DFT results

Al3Sc [Pm-3m], Si replacing Al at an intrinsic superlattice stacking fault with (111) fault plane, fault vector 1/3[-1-12] by RPBE on r2SCAN geometries (remark: not checked against measurements) -> E_seg at the site nearest the fault plane, negative for binding -0.136 eV
SiC [F-43m], H interstitial at the (111) ISF, in the q = +1 charge state by HSE06 on r2SCAN geometries (VASP) (remark: not checked against measurements; uncertain by about 0.01 eV from the potential step across the fault) -> minimum segregation energy over sites in the planar fault, for the side of the polar fault on which the defect has the lower energy, negative if bound to the fault 0.032 eV, minimum segregation energy over sites near the planar fault, for the side of the polar fault on which the defect has the lower energy, negative if bound to the fault -0.018 eV
Ru [P63/mmc], Ru-site Ca at the energy barrier top for 1/3[-12-10] shear on (10-10) by r2SCAN meta-GGA (remark: not checked against measurements) -> E_seg at the site nearest the fault plane, negative for binding -1.279 eV
one ruthenium atom substituting for nickel in the uppermost plane of the nickel-terminated (100) face of delta-Ni2Si, axes chosen so that b < a < c by r2SCAN+rVV10 on rescaled rev-vdW-DF2 geometries (remark: the same calculation in rev-vdW-DF2 missed its lab check on pure metals) -> impurity segregation energy, E(this site) − E(same site type 4.4 Å deep) 0.46 eV
Au [Fm-3m], Au-site Sn at the energy barrier top for 1/6[11-2] shear on (111) by PBEsol on r2SCAN geometries (remark: not checked against measurements) -> E_seg at the site nearest the fault plane, negative for binding -0.112 eV
W [Im-3m], V on W's site at the top of the slip by 1/2[1-11] on (110) by RPBE on r2SCAN geometries (remark: not checked against measurements) -> E_seg at the site nearest the fault plane, negative for binding 0.051 eV, minimum segregation energy among sites near the fault, negative if attractive 0.022 eV
Si-terminated IrSi(011) slab with one Ag atom substituted for Si in its uppermost atomic plane, axes chosen so that b < a < c by rev-vdW-DF2 (remark: this method missed its lab check on pure metals; reference state: a whole plane shifted sideways, so it may depend on the slab's size) -> impurity segregation energy, E(this site) − E(same site type 4.5 Å deep) -1.62 eV
GaP [F-43m], Si solute atom at an P lattice site, coherent TB on (111),, rotational twin, charge state -1 by r2SCAN (VASP) (remark: not checked against measurements; uncertain by about 0.005 eV from the potential step across the fault) -> dopant segregation energy at the site closest to the fault plane, taken from the side of the polar fault with the lower dopant energy, negative values meaning segregation is favored 0.007 eV, minimum segregation energy over sites near the planar fault, for the side of the polar fault on which the defect has the lower energy, negative if bound to the fault -0.002 eV
ZnTe [F-43m], Hg_Zn at the ISF on the (111) plane, in the q = 0 charge state by r2SCAN meta-GGA (remark: not checked against measurements) -> E_seg at the site nearest the fault plane, negative for binding -0.015 eV, change in fault energy per 1% of sites, estimated for a dilute random solid solution 0.0 mJ/m²
GaAs [F-43m], interstitial helium at a (110) antiphase domain boundary, after a lateral shift from the ideal structure, charge state 0 by HSE06 on r2SCAN geometries (VASP) (remark: not checked against measurements) -> E_seg at the most favorable fault site, negative for attraction to the fault 0.009 eV, minimum segregation energy among sites near the fault, negative if attractive -0.005 eV
Mo [Im-3m], Cd solute atom at an Mo lattice site, coherent TB on (112), by PBEsol on r2SCAN geometries (remark: not checked against measurements) -> E_seg at the site nearest the fault plane, negative for binding -0.192 eV, minimum segregation energy among sites near the fault, negative if attractive -0.243 eV
N substituting for one Si atom at a depth of 0.6 Å in Si-terminated C54 TiSi2(111), lattice constants ordered a < b < c, nitrogen displaced from the site upon relaxation by BEEF-vdW on rescaled rev-vdW-DF2 geometries (remark: the same calculation in rev-vdW-DF2 missed its lab check on pure metals; the clean surface is partly reconstructed; metastable, as a structure with a displaced host atom lies lower; reference state: metastable, as a structure with a displaced host atom lies lower) -> impurity segregation energy, E(this site) − E(same site type 4.4 Å deep) -1.92 eV
ZnO [P63mc], In on Zn's site at the prismatic stacking fault on (11-20), with a shift of 1/2[1-101], charge +1 by r2SCAN meta-GGA (remark: not checked against measurements) -> E_seg at the site nearest the fault plane, negative for binding -0.037 eV
N-terminated ε-TaN(10-11) with one Ta atom 0.6 Å below the surface replaced by C, C shifts off the site during geometry optimization by r2SCAN+rVV10 on rescaled rev-vdW-DF2 geometries (remark: the same calculation in rev-vdW-DF2 missed its lab check on pure metals; reference state: metastable, as a structure with a displaced host atom lies over 1 eV lower) -> impurity segregation energy, E(this site) − E(same site type 3.7 Å deep) -4.87 eV
C in place of one Ti atom 2.2 Å below the TiN(100) surface, C relaxes off the site by rev-vdW-DF2 (remark: this method missed its lab check on pure metals; metastable, as a structure with a displaced host atom lies over 1 eV lower; reference state: run without spin, though it may be magnetic) -> impurity segregation energy, E(this site) − E(same site type 4.2 Å deep) -0.07 eV
AlN [P63mc], Na on an interstitial site at the growth-type I1 stacking fault on (0001), in the q = +1 charge state by r2SCAN meta-GGA (remark: not checked against measurements) -> minimum segregation energy over sites in the planar fault, for the side of the polar fault on which the defect has the lower energy, negative if bound to the fault 1.289 eV, minimum segregation energy over sites near the planar fault, for the side of the polar fault on which the defect has the lower energy, negative if bound to the fault 0.002 eV
Rh [Fm-3m], Ta solute atom at an Rh lattice site, coherent TB on (111), by r2SCAN meta-GGA (remark: not checked against measurements) -> E_seg at the site nearest the fault plane, negative for binding -0.043 eV, minimum segregation energy among sites near the fault, negative if attractive -0.127 eV
Ta [Im-3m], Sb solute atom at an Ta lattice site, coherent TB on (112),, translated along the interface relative to the ideal geometry by RPBE on r2SCAN geometries (remark: not checked against measurements; the reference site may not be converged) -> E_seg at the site nearest the fault plane, negative for binding -0.116 eV
IrAl [Pm-3m], Sc substituting for Ir at the (110) antiphase boundary, displacement vector 1/2[1-11], after lateral displacement from the ideal structure by r2SCAN meta-GGA (remark: not checked against measurements) -> E_seg at the site nearest the fault plane, negative for binding -1.193 eV
GaN [P63mc], Sb solute atom at an N lattice site near the I1 SF on (0001), in the q = 0 charge state by PBEsol on r2SCAN geometries (remark: not checked against measurements) -> E_seg at the site nearest the fault plane, negative for binding -0.051 eV, minimum segregation energy among sites near the fault, negative if attractive -0.067 eV
AlAs [F-43m], B_Al at the ISF on the (111) plane, in the q = 0 charge state by HSE06 on r2SCAN geometries (remark: not checked against measurements) -> E_seg at the site nearest the fault plane, negative for binding 0.026 eV, minimum segregation energy among sites near the fault, negative if attractive -0.011 eV
Ge [Fd-3m], B on Ge's site at the extrinsic stacking fault on (111), charge 0, with its carrier, as in a heavily doped crystal by HSE06 on r2SCAN geometries (VASP) (remark: not checked against measurements; the cell has little or no gap) -> E_seg at the site nearest the fault plane, negative for binding -0.006 eV
RuAl [Pm-3m], substitutional Pd on the Al site at the [001](110) unstable stacking fault by PBEsol on r2SCAN geometries (remark: not checked against measurements; the reference site may not be converged; the straight path's top, though a path that relaxes sideways is lower) -> E_seg at the site nearest the fault plane, negative for binding 0.599 eV, minimum segregation energy among sites near the fault, negative if attractive -0.167 eV
one Ag atom filling a single Ni vacancy 0.7 Å beneath the Si-terminated (111) facet of NiSi2, Ag shifts off the site during geometry optimization by RPBE on rescaled rev-vdW-DF2 geometries (remark: the same calculation in rev-vdW-DF2 missed its lab check on pure metals; reference state: metastable, as a structure with a displaced host atom lies lower) -> impurity segregation energy, E(this site) − E(same site type 3.8 Å deep) -1.28 eV
Ir [Fm-3m], Se solute atom at an Ir lattice site, coherent TB on (111), by RPBE on r2SCAN geometries (remark: not checked against measurements; a lower structure may be missing) -> E_seg at the site nearest the fault plane, negative for binding -0.166 eV
Re [P63/mmc], substitutional Al solute on the Re site at the (0001) deformation fault (I2) by r2SCAN meta-GGA (remark: not checked against measurements; the reference site may not be converged) -> E_seg at the site nearest the fault plane, negative for binding 0.052 eV, minimum segregation energy among sites near the fault, negative if attractive -0.061 eV
WSi2 [I4/mmm], substitutional Zr on the W site at a stacking fault on the (110) plane, fault vector 1/4[1-11] by PBEsol on r2SCAN geometries (remark: not checked against measurements) -> E_seg at the site nearest the fault plane, negative for binding -0.229 eV, minimum segregation energy among sites near the fault, negative if attractive -0.280 eV
TaSi2 [P6222], substitutional Ge on the Si site at a stacking fault on the (0001) plane, fault vector 1/6[2-1-10] by r2SCAN meta-GGA (remark: not checked against measurements) -> E_seg at the site nearest the fault plane, negative for binding -0.044 eV, minimum segregation energy among sites near the fault, negative if attractive -0.071 eV, change in fault energy per 1% of sites, estimated for a dilute random solid solution 0.3 mJ/m²
single B_Si defect in the first atomic layer of Co/Si-terminated CoSi(100) by r2SCAN+rVV10 on rescaled rev-vdW-DF2 geometries (remark: the same calculation in rev-vdW-DF2 missed its lab check on pure metals; the slab may have a lower magnetic state) -> impurity segregation energy, E(this site) − E(same site type 4.4 Å deep) -0.20 eV
InN [P63mc], helium interstitial at the I2 intrinsic stacking fault on the (0001) plane, in the q = 0 charge state by HSE06 on r2SCAN geometries (remark: not checked against measurements) -> E_seg at the most favorable fault site, negative for attraction to the fault 0.369 eV, minimum segregation energy among sites near the fault, negative if attractive -0.001 eV
MoSi2 [I4/mmm], substitutional Al on the Si site at a stacking fault on the (110) plane, fault vector 1/4[1-11] by RPBE on r2SCAN geometries (remark: not checked against measurements) -> E_seg at the site nearest the fault plane, negative for binding -0.113 eV
Ag [Fm-3m], Ag-site Ni at the energy barrier top for 1/6[11-2] shear on (111) by RPBE on r2SCAN geometries (remark: not checked against measurements) -> E_seg at the site nearest the fault plane, negative for binding 0.025 eV, minimum segregation energy among sites near the fault, negative if attractive -0.001 eV